Simulation summary

compound; symmetry; case; theory; result
HgPd₂Pt(010) surface; C2/m; 8.7 Å film; DFT-PBE; "mean nearest-neighbour (NN) spacing 2.739 angstrom; slab thickness between the outermost nuclei 7.674 angstrom; shortest interatomic distance d_min 2.673 angstrom"
mercury(II) telluride; -; (110)-cut slab, about 7 Å thick, with S for the outermost Te; DFT-PBE; "mean nearest-neighbour (NN) spacing 2.656 angstrom; vertical height h between the lowest and highest atoms 4.269 angstrom; minimum distance d_min from a substitution site to any atom in the rest of the slab 2.597 angstrom"
Cu₅Ni₂(100) surface; C2/m; 7.9 Å film; DFT-PBE; "mean nearest-neighbour (NN) spacing 2.468 angstrom; slab thickness between the outermost nuclei 7.213 angstrom; shortest interatomic distance d_min 2.415 angstrom"
α-stannous sulfide(010) surface; Pnma; 4.0 Å film; DFT-PBE; "mean nearest-neighbour (NN) spacing 2.557 angstrom; slab thickness between the outermost nuclei 1.792 angstrom; shortest interatomic distance d_min 2.557 angstrom"
barium monosilicide; -; (100)-cut slab, about 7 Å thick, with Sr for the outermost Ba; DFT-PBEsol; "mean nearest-neighbour (NN) spacing 2.845 angstrom; vertical height h between the lowest and highest atoms 4.611 angstrom; minimum distance d_min from a substitution site to any atom in the rest of the slab 3.230 angstrom"
FeB-type HfSi; Pnma; (100) surface, 6.8 Å film; DFT-PBEsol; "mean nearest-neighbour (NN) spacing 2.522 angstrom; slab thickness between the outermost nuclei 5.195 angstrom; shortest interatomic distance d_min 2.414 angstrom"
hexagonal close-packed lanthanum metal(0001) surface; -; 15.2 Å film; DFT-PBE; "mean nearest-neighbour (NN) spacing 3.694 angstrom; slab thickness between the outermost nuclei 12.11 angstrom; shortest interatomic distance d_min 3.670 angstrom"
titanium; -; (0001)-cut slab, about 12 Å thick, with In for the outermost Ti; DFT-PBEsol; "mean nearest-neighbour (NN) spacing 2.836 angstrom; vertical height h between the lowest and highest atoms 9.566 angstrom; minimum distance d_min from a substitution site to any atom in the rest of the slab 3.048 angstrom"